Computed values

1. electron ionization of gaseous MnCl(CO)5 with neutral loss of MnCl(CO)4 to leave CO⁺ and 2 free electrons: B2GP-PLYP-D3(BJ)//ωB97X-D3(BJ) (remark: not checked against measurements) thermodynamic threshold energy at 0 K 15.33 eV
2. the gas-phase dissociative ionization e⁻ + HfCl4(NHMe2) → HfCl3(NHMe2) + Cl⁺ + 2 e⁻: ωB97M-V//ωB97X-D3(BJ) (remark: not checked against measurements) thermodynamic threshold energy at 0 K 18.12 eV
3. the gas-phase dissociative electron attachment e⁻ + TeCl(NHMe) → TeCl + NHMe⁻: r2SCAN-D4//ωB97X-D3(BJ) (remark: not checked against measurements) thermodynamic threshold energy at 0 K 1.77 eV
4. gas-phase dissociative ionization e⁻ + Te(tBu)2 → Te(tBu)⁺ + tBu + 2 e⁻: r2SCAN-D4//ωB97X-D3(BJ) (remark: not checked against measurements) thermodynamic threshold energy at 0 K 9.52 eV